{"formula": "ZrB", "sg": "R-3m", "case": "plane: (0 0 1), along: 1 0 0", "xc": "DFT (PBEsol)", "theoretical shear strength [GPa]": 1.96, "shear strain γ at the maximum of the stress–strain curve [%]": 8}